At the rigid-ion Morse (force field) level, rutile tin dioxide (P42/mnm) shows an energy difference ΔE with respect to the Pa-3 phase of -131.0 meV/atom.
At the PBE level, rutile magnesium fluoride shows an energy difference ΔE with respect to the Pa-3 phase of -68.04 meV/atom.